First-principles data

Crystal  Symmetry  Case  Method  Remark  Electron effective mass m* [mₑ]
ScIn2AlN4  Cmmm  -  optB88-vdW  doubtful  0.15
Lu<sub>5</sub>YO<sub>9</sub>  P31m  -  OFR2  -  0.42
Zn<sub>2</sub>SeTe  P3m1  -  HSE06 hybrid DFT  -  0.14
Si<sub>3</sub>CN<sub>4</sub>  Pm  -  DFT (PBEsol)  -  0.51
ZnMn<sub>2</sub>SnO<sub>6</sub>  R3  -  HSE06 hybrid DFT  -  1.16
NbIrPb  F-43m  -  WC  -  0.24
TaIrSi  F-43m  -  r2SCAN meta-GGA  -  0.27
BaCa<sub>8</sub>P<sub>6</sub>  R-3  -  DFT (PBEsol)  -  0.73
FrRbCuAgTe2  C2/m  -  r2SCAN meta-GGA  -  0.11
Sr<sub>4</sub>AsBiO  I4mm  -  r2SCAN meta-GGA  -  0.26
BaSrCl<sub>4</sub>  P4/mmm  1/1 superlattice  DFT (PBEsol)  doubtful: two programs disagree under PBEsol  0.51
Zn<sub>7</sub>S<sub>4</sub>TeSe<sub>2</sub>  Cm  -  optB88-vdW  -  0.12
CaMgSe<sub>2</sub>  R3m  -  MS2  -  0.79
CsKLi<sub>2</sub>Te<sub>2</sub>  P4mm  -  r2SCAN meta-GGA  -  0.29
Li2MgPbSe4  I-4  -  DFT (PBEsol)  doubtful  0.25
AlIn<sub>3</sub>O<sub>4</sub>Cl<sub>4</sub>  Fmm2  -  HSE06+D3(BJ)  -  0.36
CaAsH  P2<sub>1</sub>/m  -  rSCAN  -  0.40
Ca2NbN3  C2/c  -  HSEsol  -  0.50
BiAlPAs  Cc  -  TASK  -  0.23
AuBO<sub>2</sub>  Fmmm  -  HSE12s  -  0.90
potassium yttrium tetrafluoride  P4/mmm  -  r2SCAN meta-GGA  -  0.70
RbCdYF<sub>6</sub>  P312  -  DFT (PBEsol)  -  0.65
Ga<sub>2</sub>TeS  C2/m  -  r2SCAN+D3(BJ)  -  0.31
K2PI5  I4mm  -  DFT (PBEsol)  -  0.46
potassium azide  R-3m  -  r2SCAN+D3(BJ)-ATM  -  1.05
LiScCl<sub>4</sub>  P2/m  -  rVV10  doubtful  1.49
InAl<sub>4</sub>P<sub>4</sub>As  R3m  -  DFT (PBEsol)  -  0.33
BaAgBiS3  P21/m  -  HISS  -  0.38
CsLiNiF<sub>6</sub>  P312  -  SCAN  -  5.81
LaInS<sub>2</sub>  R-3m  -  r2SCAN meta-GGA  -  1.72
Mg<sub>5</sub>Se<sub>4</sub>Te  R3m  -  r2SCAN meta-GGA  -  0.22
Sr3AsIBr2  P4/mmm  -  HSE06 hybrid DFT  -  0.36